Simulation summary

With PET-OMat-S (machine-learned potential), we obtain for BeZn4S3Te2 (space group R3m) a bulk modulus B_0 of 57 GPa. With DFT-PBEsol, we obtain for LaPt3Au (space group Imm2) a bulk modulus B_0 of 154 GPa.